When the band of the bend of OH bonded to two Hf (the highest in wavenumber of 4 such; one mode per cell) at the reacting site after the step O-H* + Si(nPr)Cl3 → O-Si(nPr)Cl2* + HCl on hydroxylated m-HfO2(-111) with 2.3 terminal and 2.3 bridging OH groups per nm² (in-plane cell area of 1.3 nm²) is calculated with rev-vdW-DF2 (remark: not checked against measurements; the product may have lower forms), the infrared band strength per cell for out-of-plane polarisation is 2.6 km/mol.

We ran HSE06 ΔSCF on r2SCAN+rVV10 geometries on a Cl atom (bonded to Ta; Cl-Ta 2.30 Å; one of 4 alike) of intact adsorbed TaCl5 on β-Si3N4(0001) with 6.0 F and 6.0 NH per nm² (coverage 0.67 per nm²) (remark: its lab check passed, but had no case like this) and found that its Cl 2p3/2 binding energy (referenced to the vacuum level of the adsorbate-free surface, calibrated to one measured line) is 204.61 eV.

We ran r2SCAN on an In atom (bonded to 5 O and 1 H; to 5 O without the defect; 1.85 Å from the defect) at an O vacancy holding two H (charge 0; as two H on metals; the missing O was bonded to 2 In, 1 Ga and 1 Zn; nearest metals Zn at 1.7 Å, Ga at 2.0 Å, In at 2.8 Å, In at 2.8 Å and In at 3.2 Å) in amorphous In-Ga-Zn oxide (In:Ga:Zn = 3:2:1) (remark: not checked against measurements; a learned potential made the glass; includes a lasting rearrangement of the glass; with the core hole its sign may differ) and found that its initial-state In 1s binding energy relative to the average for indium in the defect-free film is 0.06 eV and its initial-state chemical shift of the In 1s XPS binding energy from the same atom's defect-free value is -0.05 eV.

We ran ωB97X-D3(BJ) (ωB97X-V for some structures) on the product complex for the gas-phase ligand-exchange reaction RuHF4 + SiH4 → RuH2F3 + SiH3F (2S + 1 = 4) and found that its entropy with respect to the infinitely separated reactants (298 K, 1 bar) is -125.6 J/(mol K).